compound; case; functional; remark; result
Ni(CH3CH(CH3)NCHCHNC(CH3)CH3) adspecies on the (111) surface of Ni/Si-terminated NiSi; -; RPBE//rev-vdW-DF2; the same calculation in rev-vdW-DF2 missed its lab check; formation energy (against Ni(s), CH4(g), NH3(g) and H2(g)) 8.88 eV
process H2O + Si(OH)2(CH2Cl)(OSiH3) → SiH3(OH) + Si(OH)3(CH2Cl) in the aqueous phase; solutes in molecular (undissociated) form, 1 M in pure water, implicit solvation only; r2SCAN-D4/SMD//B3LYP-D4; checked against only a few measurements; Gibbs energy of reaction at 25 °C 6.5 kJ/mol